Simulation summary

At the r2SCAN level, Zr2CP in R-3m shows a formation energy per atom of -1.23 eV per atom.
At the r2SCAN+rVV10 level, K2LiHgCl5 in Cmc21 shows a formation energy per atom of -1.78 eV per atom.
According to r2SCAN, V5W4Al in P4/mmm has a formation energy per atom of -0.12 eV per atom.
According to r2SCAN, Pt6AuIn in P4/mmm has a formation energy per atom of -0.18 eV per atom.
At the r2SCAN level, Na2BaInF8 in P2/m shows a formation energy per atom of -2.93 eV per atom.
At the r2SCAN level, Y2NiAu in P21/m shows a formation energy per atom of -0.64 eV per atom.
According to r2SCAN, Zr4GeC2S in P-6m2 has a formation energy per atom of -1.22 eV per atom.
According to r2SCAN+U, ZnNiGeO4 in P4122 has a formation energy per atom of -1.74 eV per atom.